Crystal	Symmetry	System	Method	Lowest optical phonon at the zone centre (negative if imaginary) [cm⁻¹]
monoclinic InGa₃P₂As₂	Pm, monoclinic	-	DFT (PBEsol)	39.79
orthorhombic YScN₂	Pmmn, orthorhombic	+0.75% biaxial strain in the (001) plane	DFT (PBEsol)	91.30